Computed values

## CaLu4ON4 (I4/mmm)
r²SCAN results
shear modulus: 136.1 GPa
Young's modulus (Y): 322 GPa

## Hf2CN (R-3m, rhombohedral)
r²SCAN results
calculated E_gap: 0.00 eV

## LiGe (P42/mmc, tetragonal)
r²SCAN results
net magnetic moment μ: 0.00 μ_B/atom

## CoGa3O6 (P-1, triclinic)
r2SCAN+U results
net magnetic moment μ: 0.00 μ_B/atom

## ZrMoF6 (Fm-3m, cubic)
r²SCAN results
calculated E_gap: 0.00 eV

## LiVF3 (R3c, rhombohedral)
r2SCAN+U results
density: 3.51 g/cm3

## LaFeNi8Cu4 (I4/mcm, tetragonal)
r²SCAN results
largest atomic magnetic moment: 2.87 Bohr magnetons
net magnetization: 0.44 T
magnitude of the spin polarisation P at the Fermi energy: 49 %
energy of the lowest non-ferromagnetic order relative to the ferromagnetic state: 8 meV per magnetic atom

## KGaO2 (Cmce)
r²SCAN results
ΔEf: -2.00 eV/atom

## Pd3As5Br21 (P-1)
r2SCAN+rVV10 results
density: 4.38 g/cm3
formation energy ΔEcp relative to the most competing phases: 18 meV per atom
E_coh per atom: 2.50 eV/atom

## PBrCl8 (Cm)
r2SCAN+rVV10 results
volume: 27.5 A^3/atom

## RbZn3Sb3 (Fmmm, orthorhombic)
r²SCAN results
volume: 30.6 A^3/atom

## NdCoGe (P4/nmm, tetragonal)
r²SCAN results
remark: 4f moments left out
largest atomic magnetic moment: 1.50 Bohr magnetons
net magnetization: 0.00 T
magnitude of the spin polarisation P at the Fermi energy: 0.0 %
energy of the lowest non-ferromagnetic order relative to the ferromagnetic state: -32 meV per magnetic atom